First-principles data

ordered In0.5Ga0.5S0.5Te0.5 (space group P-3m1), sheet, layer number N = 1
functional: MACE-MPA-0+D3(BJ) (machine-learned potential)
formation energy: -0.3 eV per atom

V3Ru (space group Fm-3m), (110) facet, 4.2 Å slab
functional: r²SCAN
surface energy: 2.9 J/m²